Calculated properties

Q: What does r²SCAN+SOC give for MgZr3Pt2CuAl2 (Amm2) (remark: doubtful: it includes the strain energy of another functional's geometry)?
A: The energy of formation is -0.80 eV per atom.

Task: estimate the r2SCAN result for Hg3ZnS3Te (Pm).
Answer: energy of formation -0.35 eV per atom

Task: estimate the r²SCAN+SOC result for Ti2NbGeSi5 (C2).
Answer: energy of formation -0.49 eV per atom

Task: estimate the r2SCAN result for Pd3Ga2B (Pmm2).
Answer: energy of formation -0.31 eV per atom

Q: What does MS-PBEl give for PtAg2Cu (Cmmm)?
A: The energy of formation is 0.05 eV per atom.

Task: estimate the vdW-DF result for Pd5In7 (I4mm) (remark: doubtful: it includes the strain energy of another functional's geometry).
Answer: energy of formation -0.29 eV per atom

Task: estimate the SevenNet-l3i5 (machine-learned potential) result for RbCuO2 (Cmcm).
Answer: energy of formation -1.01 eV per atom

Task: estimate the r2SCAN result for SrN3F (P21/m).
Answer: energy of formation -1.40 eV per atom